Calculated properties

crystal & space group & case & theory & remark & electron affinity [eV] & measured \\
\hline
(100) KCu3S2 surface & C2/m, monoclinic & film 13.2 angstroms in thickness & LAK & - & 2.90 & - \\
BiSbTe3 & R3m, rhombohedral & 2D form, 2L & PBE+D3(BJ) & doubtful & 4.39 & - \\
TaSiC2 & R3m & (11-20) surface, 6.4 Å film & PBE & - & 3.84 & - \\
stishovite (SiO2) & P4_2/mnm, tetragonal & (001) surface plane, film 5.4 angstroms in thickness & PW91 & - & 3.33 & SiO2 (phase not stated): electron affinity 0.9 eV \\